Si2COS [Cc, No. 9], (0 1 0) face, t_film = 12.3 Å by DFT-PBE -> ionization potential (IP) 5.84 eV
zinc sulphide (ZnS) [P42/mnm, No. 136], (0 0 1) face, t_film = 7.6 Å by DFT-PBE -> ionization potential (IP) 6.19 eV [observed: ZnS (phase not stated): ionisation energy 7.5 eV]
ZrO2, (100) film, about 9 Å thick by DFT-PBE -> ionization potential (IP) 5.08 eV
ordered GeS0.5Te0.5 [Cm, No. 8], (0 1 0) face, t_film = 17.9 Å by HSE03 -> ionization potential (IP) 4.81 eV
ordered In0.4Ga0.2Al0.4As [R3m, No. 160], (11-20) face, t_film = 4.1 Å by AM05 -> ionization potential (IP) 5.21 eV
NbSe2Br2, hafnium on the niobium site (Hf(Nb)) in a sheet, 1 out of 6 by DFT-PBEsol -> ionization potential (IP) 4.98 eV
ordered ZnS0.5Se0.5 [R3m, No. 160], (11-20) face, t_film = 7.8 Å by DFT-PBEsol -> ionization potential (IP) 5.87 eV
bismuthinite (Bi2S3) [Pnma], sheet, 2 layers by HSE06@PBE -> ionization potential (IP) 5.95 eV
ordered ZnS0.2Se0.4Te0.4 [R3m, No. 160], (11-20) face, t_film = 8.1 Å by DFT-PBEsol -> ionization potential (IP) 5.46 eV
GeBi2Te4, 2D form, +1% in-plane biaxial strain by vdW-DF-C09 (remark: doubtful) -> ionization potential (IP) 5.35 eV
zincblende tantalum monocarbide, (1 1 0) face, t_film = 6.8 Å by DFT-PBEsol -> ionization potential (IP) 4.27 eV
MoSSe [P-3m1, No. 164], 2D form, 5 ML by MS2 (remark: doubtful) -> ionization potential (IP) 5.51 eV